compound & symmetry & system & functional & result \\
\hline
bismuth disulfide (BiS$_{2}$) & C2/m, #12 & (001) face & band alignment in G0W0 (on r²SCAN's bands) & ionisation energy of the most stable surface (G₀W₀) 5.76 eV \\
beta-magnesium molybdate & C2/m, #12 & - & DFT (r2SCAN) & ρ 3.82 g/cm³; signed distance to the hull of all other phases (positive above) -45 meV atom⁻¹; cohesive energy per atom 5.60 eV per atom \\